3L WS2 (AbA BaB AbA) (registry given bottom first, anions in caps) was studied in r²SCAN+rVV10 (remark: not checked against measurements), where its interlayer binding energy per van der Waals gap equals 22.44 meV/Å^2, its ΔV (top vacuum − bottom vacuum) equals 0.0 mV and its P_2D (out of plane, positive upward) equals 0.000 pC/m. Within DFT (LDA), a 5-layer stack of WSe2 in AbA BcB CbC BaB AbA stacking (registry given bottom first, anions in caps) (remark: not checked against measurements; the LDA lacks long-range dispersion) is found to have an interlayer binding energy per van der Waals gap of 12.94 meV/Å^2.